We ran HSE12s on IrCoRhAl4 [Amm2] and found that its computed band gap is 0.00 eV.
When NiPt3O8 [P-3m1] is calculated with r²SCAN+rVV10, the computed band gap is 0.84 eV.
We ran OFR2 on Hf2NbTe6 [C2/m] and found that its computed band gap is 0.00 eV.
We ran HSE06 on the (010) surface of Au4Sn2Bi3 [C2/m] (4.2 Å film) and found that its computed band gap is 0.00 eV.
When Ni2InTe (0 1 0) [Pbcm] (10.2 Å film) is calculated with HSE06, the computed band gap is 0.00 eV.
We ran WC on InAlPSb (11-20) [P3m1] (8.5 Å film) and found that its computed band gap is 1.27 eV.
We ran r²SCAN+rVV10 on Co2WGe2 [Fmmm] and found that its computed band gap is 0.00 eV.
When a (0001) thin film of Mg2CuAl (about 13 Å thick (on the ordered crystal's own axes), with Ca for the outermost Mg) is calculated with HSE06, the computed band gap is 0.00 eV.
When CuHgSI (0 1 0) [Pna21] (8.3 Å film) is calculated with GAM, the computed band gap is 1.17 eV.
When Mg4CdGeS4Te2 [Cm] is calculated with HSE06, the computed band gap is 0.87 eV.
We ran HSE06 on LiTiPtAl [P4/nmm] and found that its computed band gap is 0.00 eV.
We ran MVS on Ta4VMn5 [P4/mmm] and found that its computed band gap is 0.00 eV.